{"compound": "Fe2PtAu3Ir2", "space_group": "No. 47", "method": "MACE-MPA-0 (machine-learned potential)", "minimum optical phonon frequency ω_min at the Γ point (imaginary modes negative) [cm^-1]": 50.58}